Computed values

## atomic P on the Si-terminated C49-TiSi2(021) surface, axes a < c < b, 1.2 P atoms/nm², most stable site
rev-vdW-DF2 results
remark: this method missed its lab check on pure metals; the real surface would probably be partly covered by its own adatoms
adsorption energy (P taken from gaseous PH3 minus 3/2 H2, negative if exothermic): -1.25 eV